DFT results

## TaZr$_3$Hf$_2$C$_3$N$_3$ (31$\bar{1}$) surface (P2/m)
r²SCAN results
work function: 2.7 eV

## Rh$_3$Mg$_2$Sc (10$\bar{1}$0) surface (P$\bar{3}$m1)
r²SCAN results
work function: 4.0 eV

## C15 Al$_2$Sc (211) surface (Fd$\bar{3}$m)
r²SCAN results
work function: 3.9 eV

## Os$_2$Re$_2$ZrY (100) surface (Cmc2$_1$)
r²SCAN results
work function: 4.0 eV

## CuLa$_2$Te (10$\bar{1}$4) surface (R$\bar{3}$m)
r²SCAN results
work function: 3.0 eV

## Hf$_4$InN$_3$ (10$\bar{1}$2) surface (P6$_3$/mmc)
r²SCAN results
work function: 3.2 eV

## Al$_2$ZnZr (211) surface (P4/mmm)
r²SCAN results
work function: 4.1 eV

## Ni$_2$LaP$_2$ (001) surface (I4/mmm), NM calculation
r²SCAN results
work function: 1.9 eV

## Rh$_8$Fe$_{15}$B$_6$ (111) surface (Fm$\bar{3}$m)
r²SCAN results
work function: 4.6 eV

## Sc$_2$GeSe (101) surface (I4$_1$/amd)
r²SCAN results
work function: 3.7 eV

## V$_2$Ti$_3$Si$_3$ (10$\bar{1}$2) surface (P6$_3$/mcm)
r²SCAN results
work function: 4.2 eV

## Ga$_2$Ta$_2$C (10$\bar{1}$0) surface (P6$_3$/mmc)
r²SCAN results
work function: 4.1 eV

## Ba5Pt2Ga2O5 (P4/mmm), (112) surface
r²SCAN results
work function: 1.9 eV

## MgHf2Ti3N6 (C2/m), (131) surface
r²SCAN results
work function: 2.4 eV

## YSi2 (P6/mmm), (10-11) surface
DFT-LDA results
work function: 4.3 eV
lab value: YSi2 (phase not stated): work function 3 eV

## Ga$_3$Ta$_2$Zr$_3$C (310) surface (Cmcm)
r²SCAN results
work function: 4.7 eV